DFT results

CdMgSSe (R3m, no. 160), +1.5% biaxial strain in the (0001) plane by DFT (r2SCAN) -> strain normal to the (0001) plane -1.224 %
InGeTe$_{2}$ (R-3m, no. 166), +1.5% biaxial strain in the (0001) plane by DFT-PBEsol -> strain normal to the (0001) plane -1.932 %